Simulation summary

strontium calcium zinc nitride SrCaZnN2 [#107] by SevenNet-l3i5 (machine-learned potential) → energy of formation -0.64 eV per atom
GeO4Sn [#31] by PBEsol (remark: without LO-TO splitting) → top optical phonon 775 cm⁻¹